Calculated properties

Cu occupying an Al site at the coincidence-site-lattice Σ7 (321)[1̄11] symmetric tilt boundary in CsCl-type NiAl, substituting for Al 0.5 Å from the boundary plane, one solute atom per 0.92 nm² by DFT-r2SCAN (remark: not checked against measurements) => E_seg relative to a substitutional site in bulk NiAl (negative if bound) -0.22 eV
single Co adatom on a 1-ML pseudomorphic Co film on Ru(0001) by r²SCAN+rVV10 (remark: this method missed its lab check on metal adatoms; it's partly embedded in the top layer; the added element's arrangement is assumed) => adatom adsorption energy, E_ads = E(slab+atom) − E(slab) − E(atom) -4.210 eV
Al-doped ferroelectric ZrO₂ (Pca21, 12.5% cation substitution, 3.12% of O sites vacant for charge compensation) with dopants filling adjacent (001) cation planes one after another, stress-free, Zr28Al4O62 cell, lowest unconstrained path found for polarization reversal in 32 formula units by r²SCAN+rVV10 (remark: not checked against measurements; the polar phase is strongly distorted) => energy barrier for polarization reversal 62.9 meV per formula unit
Al,Nb-codoped polar orthorhombic HfO₂ (Pca2₁) with 6.25% Al and 6.25% Nb on the cation sites, (001) film at -2% biaxial strain, one quasi-random Hf28Al2Nb2O64 cell, lowest unconstrained path found for polarization reversal in 32 formula units by r²SCAN+rVV10 (remark: not checked against measurements; the path passes a structure below both polar states) => energy barrier for polarization reversal 31.0 meV per formula unit
initially bare InP(110), after adsorbing 5.4 Cl per nm², removal of one surface atom as InCl(g), 1.47 nm² cell by RPBE//r²SCAN+rVV10 (remark: not checked against measurements; a rebuilt layer, which a real surface needn't reach; an upper bound) => lowest removal energy found among the sites, with any ligands supplied by the surface 1.64 eV
one nickel atom adsorbed on a 1T-phase ZrS₂ monolayer by rev-vdW-DF2 (remark: the same calculation in r2SCAN+rVV10 missed its lab check on metal adatoms; the program warned about an electronic state) => adatom adsorption energy, E_ads = E(slab+atom) − E(slab) − E(atom) -4.721 eV
wurtzite gallium nitride, Al_Ga-Zn_Ga associate, charge 0, spin 1/2, about C1 symmetry, nucleus: Al with 4 N at 1.86 to 1.91 Å, part of the defect, 3.83 Å from the atom with the most spin by PBEsol on HSE06 geometries (remark: the isotropic part lacks core polarization) => isotropic hyperfine parameter a for ²⁷Al -2.28 MHz, axial part b of the aluminum-27 hyperfine interaction (A∥ = A_iso + 2b) 0.12 MHz
the reaction CF3C(O)O* → CF2C(O)O* + F* on Ir(111) precovered with 7.8 F per nm², 1.03 nm² cell by rev-vdW-DF2 (remark: not checked against measurements) => reaction energy E_rxn, non-interacting separate adsorbates 0.95 eV
amorphous In-Zn oxide (In:Zn = 5:1), O atom (bonded to 3 In and 1 Zn; 3.84 Å from the defect) at two interstitial H from a split H2 (charge 0; as one H on metal and a hydroxyl; the metals nearest to either H are In at 1.8 Å, Zn at 2.3 Å, Zn at 2.4 Å, In at 2.8 Å and In at 2.8 Å) by DFT-r2SCAN (remark: such values missed their lab check; a learned potential made the glass; the sign means little, as η is near 1) => ¹⁷O C_Q 4.16 MHz, asymmetry parameter η of the electric field gradient tensor 0.95
t-phase HfO₂ (P42/nmc) anion-doped with Se on 1.56% of the anion sublattice, stress-free, Hf32O63Se cell by DFT-PBEsol (remark: not checked against measurements; the tetragonal cell is distorted, and is tetragonal only on average; the cell is held, and may deform if free) => mean optical dielectric constant 5.13
rock salt magnesium oxide, F_O-Hᵢ associate, charge +1, spin 1/2, about C3v symmetry, nucleus: H with 4 Mg at 1.89 to 2.00 Å, 3 O at 1.92 to 1.93 Å and 1 F at 1.98 Å, part of the defect and with the most spin by DD-PBE0 on HSE06 geometries (remark: this charge is never the stable one) => ¹H Fermi contact coupling 1178 MHz, ¹H dipolar hyperfine coupling T (A∥ = a_iso + 2T) 0.84 MHz, spin-up minus spin-down electron count in the atom's Voronoi cell 0.525 electrons
Ni(CH₂CHCH₂)₂* dissociation into Ni(CH₂CHCH₂)(CH₂CCH₂)* and H* on Si-terminated NiSi₂(111) with 15.6 preadsorbed Ni atoms per nm², 1.15 nm² cell by RPBE//rev-vdW-DF2 => saddle-point energy with respect to the gaseous reactant 0.33 eV
w-aluminum nitride, Ga_Al-Nᵢ associate, charge +2, spin 1/2, about C1 symmetry, nucleus: N with 4 Al at 1.83 to 1.90 Å, 3.7 Å from the atom with the most spin by PBEsol on HSE06 geometries => a_iso(¹⁴N) 4.61 MHz, nitrogen-14 anisotropic hyperfine parameter (A∥ − a)/2 1.80 MHz, ¹⁴N nuclear quadrupole coupling constant -0.30 MHz, spin-up minus spin-down electron count in the atom's Voronoi cell 0.034 electrons
indium gallium oxide (amorphous, 2 In per 1 Ga), O atom (bonded to 3 In and 1 Ga at 1.89 to 2.60 Å), defect-free, quenched sample 5 by DFT-r2SCAN (remark: such values missed their lab check; a learned potential made the glass) => ¹⁷O C_Q 4.54 MHz, asymmetry parameter η of the electric field gradient tensor 0.20
alpha-alumina (R3̄c, #167), Ga_Al-Mg_Al associate, charge 0, spin 1/2, about C1 symmetry, nucleus: O with 3 Al at 1.86 to 1.95 Å and 1 Ga at 2.08 Å, 2.54 Å from the atom with the most spin by DFT-HSE06 => integrated p spin density inside the atomic PAW sphere 0.045 electrons
the reaction cyclo[C(CH3)(SiCl3)CHCHCHCH]* → cyclo[C(CH3)(SiCl2)CHCHCHCH]* + Cl* on Si-terminated ZrSi2(021) (axes c < a < b) by optB88-vdW//rev-vdW-DF2 (remark: the same calculation in rev-vdW-DF2 missed its lab check) => Ea from the adsorbed reactant 1.14 eV, saddle-point energy with respect to the gaseous reactant -0.03 eV
dissociation of GaCl₂(NiPr₂) into GaCl(NiPr₂) and Cl in the gas phase by r²SCAN-D4//ωB97X-D3(BJ) (remark: not checked against measurements) => bond cleavage energy at 0 K 4.28 eV
a-InGaZnO (In:Ga:Zn = 1:3:2), Zn atom (bonded to 5 O; to 4 O without the defect; 2.52 Å from the defect) at interstitial H (charge -1; as a hydroxyl; nearest metals Ga at 2.3 Å, Zn at 2.5 Å, Zn at 3.0 Å, In at 3.2 Å and Zn at 3.4 Å) by DFT-r2SCAN (remark: such values missed their lab check; a learned potential made the glass; metals trap two of the electrons, and in HSE06 such forms are almost never as stable as charge +1) => ⁶⁷Zn NQCC (C_Q) 30.0 MHz, asymmetry parameter η of the electric field gradient tensor 0.24
Al₃Ir (P6₃/mmc, #194), free-standing [101̄0] nanowire (d = 0.46 nm), 8 atoms per repeat, as Al6Ir2, 300 K, current along the wire by DFT-r2SCAN (remark: not checked against measurements; partly reconstructed from the ideal cut; magnetic here, unlike the bulk, perhaps spuriously; very sensitive to the Fermi level) => conductance in the ballistic limit (Fermi energy shifted by -0.2 eV) 1.40 G₀, conductance in the ballistic limit (Fermi energy shifted by -0.1 eV) 1.03 G₀, conductance in the ballistic limit (Fermi energy shifted by +0.1 eV) 2.13 G₀, conductance in the ballistic limit (Fermi energy shifted by +0.2 eV) 2.95 G₀
clean Ge(100)-p(2×2) with buckled dimers, one impact of a neutral 50 eV Ar atom, incident along the normal, on a line that passes 0.78 Å from Ge 3.0 Å below the top and 1.28 Å from Ge 4.4 Å below the top, slab at 0 K, depths below the host's highest atom, negative above it by r²SCAN molecular dynamics (remark: one trajectory, not a mean) => Ek(slab) after 650.1 fs 7.90 eV, Ek(slab) after 692.1 fs 8.95 eV
a-InGaZnO (In:Ga:Zn = 1:4:1), O atom (bonded to 1 In, 2 Ga and 1 Zn; 2.82 Å from the defect) at interstitial H (charge -1; as H on metal; nearest metals In at 1.9 Å, In at 2.1 Å, Ga at 2.8 Å, In at 3.0 Å and Ga at 3.0 Å) by DFT-r2SCAN (remark: such values missed their lab check; a learned potential made the glass; usually not the lowest form at this charge; the sign means little, as η is near 1) => ¹⁷O C_Q -3.16 MHz, asymmetry parameter η of the electric field gradient tensor 0.93
α-cristobalite SiO₂(101) surface with 4.9 single silanol groups per nm², band of the bend of OH bonded to Hf and Si (the lower in wavenumber of 2 such; one mode per cell) at the reacting site before the step Hf-O-H* + GaMe3 → Hf-O-GaMe2* + CH4 (earlier: HfCl4 binds at O-H and loses Cl as HCl, then H2O replaces the grafted group's Cl with OH, releasing HCl (three times)), 1.6 nm² cell by rev-vdW-DF2 (remark: such values missed their lab check in r2SCAN+rVV10; less sure, as it couples to atoms that were held) => harmonic normal-mode frequency 499 1/cm
(111) surface of SrF₂, reaction Sr(HCOO)* + F* → Sr vacancy + SrF(HCOO)(g) at a top Sr atom (originally bonded to 7 F), 1.29 nm² cell by HSE06-D3(BJ)//r²SCAN+rVV10 (remark: not checked against measurements) => E_des of the etch product 6.12 eV
In(OH)₂(H₂O)-OIn(OH)₂(H₂O) + NH₂OH(aq) (In–O cleavage, attack via the etchant's O, In₂O₃ cluster model), 3 further explicit waters, etchant at 1 mol/L, a path on which the metal first binds the new group by r²SCAN-D4/SMD//B3LYP-D4 (remark: this method missed its lab check; includes the metal's uptake of water; the metal may hold too few waters; forms with a further bridge, which can be much lower, were left out) => Gibbs free energy of association of the separated reactants into the reactant complex at 25 °C -57.5 kJ/mol, Gibbs free energy of the first transition state (In-N bond formation) relative to the separated reactants at 25 °C -37.9 kJ/mol, free energy of intermediate 1 (bond not yet cleaved, new ligand other than water bound to the metal) at 25 °C with respect to the separated reactants -80.3 kJ/mol, ΔG of TS2 relative to the separated reactants (In–O formation and In–N cleavage, 25 °C) -33.0 kJ/mol, Gibbs free energy change at 25 °C from the separated reactants to the second intermediate, with the bond intact and a new non-water ligand on the metal center -64.0 kJ/mol, G(product complex) − G(separated reactants) at 25 °C -40.9 kJ/mol